| formula | system | functional | remark | ¹⁷O quadrupolar coupling constant C_Q [MHz] | asymmetry parameter η of the electric field gradient tensor |
|---|---|---|---|---|---|
| a-InGaZnO4 at a low density of 5.24 g/cm³ | O atom (bonded to 1 In and 2 Ga; 2.70 Å from the defect) at interstitial H (charge +1; as a hydroxyl; nearest metals Ga at 2.5 Å, Zn at 2.7 Å, In at 2.9 Å, Ga at 3.0 Å and In at 3.0 Å) | DFT (r2SCAN) | such values missed their lab check; a learned potential made the glass | 5.76 | 0.44 |